Calculated properties

optB88-vdW predicts that ScZrRuIr [F-43m] (remark: without LO-TO splitting) has a highest zone-center phonon frequency of 257 cm⁻¹.
PET-MAD-S 1.6 (machine-learned potential) gives SnGe8C [R3m] (remark: without LO-TO splitting) a highest zone-center phonon frequency of 631 cm⁻¹.
rVV10 predicts that Na2TcI6 [R-3] (remark: without LO-TO splitting) has a highest zone-center phonon frequency of 173 cm⁻¹.
PET-OMAD-S (machine-learned potential) gives Sr2Ir2Sn [C2/c] (remark: without LO-TO splitting) a highest zone-center phonon frequency of 192 cm⁻¹.